compound; space group; system; method; remark; activation energy for Co-vacancy-mediated diffusion at equilibrium under Co-rich conditions, referenced to the most stable site [eV]; equilibrium E_a for Co-vacancy-assisted diffusion from the ground-state site, Si-rich [eV]
cobalt disilicide; Fm-3m; Ru impurity, element-rich limits at μ_i = μ_i(pure element) or where a vacancy formation energy reaches zero, other compounds neglected; PBEsol on r2SCAN geometries; "the same calculation in r2SCAN missed its lab check; this route is in doubt"; 5.96; 2.67